Simulation summary

BaPtIn3(100) (I4mm), slab thickness = 9.5 Å
functional: rev-vdW-DF2
workfunction: 3.76 eV

Sr4Au5Ge3 (Cm), neutral He interstitial defect (He_i), supercell of 36 atoms
functional: r2SCAN meta-GGA
DOS near EF (about ±0.4 eV): 0.302 states/eV per atom